Computed values

Within r2SCAN, from the Fermi surface, C15 NaPt2 (space group #227) is found to have an average unscreened plasma frequency of 5.59 eV.